DFT results

MACE-MPA-0 (machine-learned potential) run on ordered V2Se0.25S0.75 (space group I4mm) (remark: doubtful: it includes the strain energy of another functional's geometry) finished: energy of mixing ΔE_mix (reference states: V2Se and V2S, both in space group P4/nmm) = 0.312 meV per atom